K2O6IBr (No. 160) was studied in PBEsol (remark: doubtful: the cell and its end members may not have kept one structure), where its mixing enthalpy with respect to R3m KO3Br and R3m KO3I equals 12.84 meV/atom.